We ran HSE06 + SOC on holes in triclinic Bi3NbO7 (bismuth niobium oxide) (P-1) and found that its S (900 K, doping 1e+18 cm⁻³) is 731 μV/K, its S (900 K, doping 1e+19 cm⁻³) is 533 μV/K, its S (900 K, doping 1e+20 cm⁻³) is 335 μV/K and its S (900 K, doping 1e+21 cm⁻³) is 142 μV/K.

We ran r2SCAN + SOC on holes in monoclinic dipotassium terephthalate (P21/c) (remark: The holes are so heavy that they may hop rather than move in bands, which the calculation assumes) and found that its S (900 K, doping 1e+18 cm⁻³) is 836 μV/K, its S (900 K, doping 1e+19 cm⁻³) is 638 μV/K, its S (900 K, doping 1e+20 cm⁻³) is 440 μV/K and its S (900 K, doping 1e+21 cm⁻³) is 243 μV/K.

We ran HSE06 + SOC on free carriers (electrons) in monoclinic Mg2TeO5 (C2/c) and found that its S (900 K, doping 1e+18 cm⁻³) is -537 μV/K, its S (900 K, doping 1e+19 cm⁻³) is -340 μV/K and its S (900 K, doping 1e+20 cm⁻³) is -159 μV/K.

We ran r2SCAN + SOC on holes in rhombohedral PbPtF6 (lead platinum fluoride) (R-3m) and found that its S (900 K, doping 1e+18 cm⁻³) is 818 μV/K, its S (900 K, doping 1e+19 cm⁻³) is 620 μV/K, its S (900 K, doping 1e+20 cm⁻³) is 421 μV/K and its S (900 K, doping 1e+21 cm⁻³) is 220 μV/K.

We ran r2SCAN + SOC on free carriers (electrons) in tetragonal ordered Mg0.5Zn0.5Te (I-42d) and found that its S (900 K, doping 1e+18 cm⁻³) is -462 μV/K, its S (900 K, doping 1e+19 cm⁻³) is -280 μV/K, its S (900 K, doping 1e+20 cm⁻³) is -186 μV/K and its S (900 K, doping 1e+21 cm⁻³) is -135 μV/K.

When free carriers (electrons) in triclinic ZnIn3AsSe4 (P1) is calculated with r2SCAN + SOC, the S (900 K, doping 1e+18 cm⁻³) is -379 μV/K, the S (900 K, doping 1e+19 cm⁻³) is -194 μV/K and the S (900 K, doping 1e+20 cm⁻³) is -70 μV/K.

We ran r2SCAN + SOC on electrons in Sr2ZnWO6 (Fm-3m) and found that its S (900 K, doping 1e+18 cm⁻³) is -837 μV/K, its S (900 K, doping 1e+19 cm⁻³) is -638 μV/K, its S (900 K, doping 1e+20 cm⁻³) is -440 μV/K and its S (900 K, doping 1e+21 cm⁻³) is -242 μV/K.

When holes in LiSi2B (P42/nmc) is calculated with HSE06 + SOC, the S (900 K, doping 1e+18 cm⁻³) is 549 μV/K, the S (900 K, doping 1e+19 cm⁻³) is 358 μV/K, the S (900 K, doping 1e+20 cm⁻³) is 214 μV/K and the S (900 K, doping 1e+21 cm⁻³) is 145 μV/K.

We ran HSE06 + SOC on free carriers (electrons) in trigonal Pb3Mg3(TeO6)(PO4)2 (P321) and found that its S (900 K, doping 1e+18 cm⁻³) is -568 μV/K, its S (900 K, doping 1e+19 cm⁻³) is -371 μV/K, its S (900 K, doping 1e+20 cm⁻³) is -184 μV/K and its S (900 K, doping 1e+21 cm⁻³) is -40 μV/K.

When free carriers (electrons) in monoclinic ZnGa2Se2S2 (C2) is calculated with r2SCAN + SOC, the S (900 K, doping 1e+18 cm⁻³) is -452 μV/K, the S (900 K, doping 1e+19 cm⁻³) is -262 μV/K and the S (900 K, doping 1e+20 cm⁻³) is -123 μV/K.

We ran HSE06 + SOC on free carriers (electrons) in monoclinic Hg3O2Cl2 (P21/c) and found that its S (900 K, doping 1e+18 cm⁻³) is -462 μV/K, its S (900 K, doping 1e+19 cm⁻³) is -268 μV/K and its S (900 K, doping 1e+20 cm⁻³) is -103 μV/K.

We ran r2SCAN + SOC on holes in monoclinic CsAlF4·2H2O (C2/c) (remark: The holes are so heavy that they may hop rather than move in bands, which the calculation assumes) and found that its S (900 K, doping 1e+18 cm⁻³) is 862 μV/K, its S (900 K, doping 1e+19 cm⁻³) is 664 μV/K, its S (900 K, doping 1e+20 cm⁻³) is 465 μV/K and its S (900 K, doping 1e+21 cm⁻³) is 268 μV/K.